Computed values

TaNbMo2S7Se [Cm] / r2SCAN+D3(BJ) / calculated density: 5.606 g/cc / average nearest-neighbor distance: 2.429 Å / lattice constant a: 25.14 Å / lattice parameter b: 3.274 Å / c-axis length: 5.678 Å / angle β between the conventional lattice vectors a and c: 102.9 °
MgAgCu2 [I-4m2], (100) surface, 9.6 Å film / HSE06 hybrid DFT / density of states within about 0.2 eV of the Fermi energy: 0.322 states/eV per atom
Sb6SSe3Te5 [Cm], sheet, 1 layer / HISS / calculated band gap: 1.2 eV
Ag4Cu3 [I4/mmm], (101)-oriented surface, 8.4 Å thick film / GGA-PBEsol / work function Φ: 4.4 eV
La5ScZn4, (110) film, about 8 Å thick, with Hg for the outermost Zn / GGA-PBEsol / work function Φ: 3.3 eV
ZrSnS2Te2 [P3m1], Bi-for-Sn substitution (Bi_Sn) (next to 6 S), 1 in every 8 substituted / DFT-LDA (remark: doubtful: it includes the strain energy of another functional's geometry) / substitutional energy: 0.5 eV
K2ThAu2Te4 [C2/m], (010)-oriented surface, 9.1 Å thick film / GGA-PBEsol / EA: 3.4 eV
Cs4Ga2H8ClF [I4/mmm] / vdW-DF3-opt1 / hole effective mass mh* harmonically averaged over directions: 0.943 m0 / ΔH_mix relative to Cs2GaH4F (P4/mmm) and Cs2GaH4Cl (P4/mmm): -5.843 meV per atom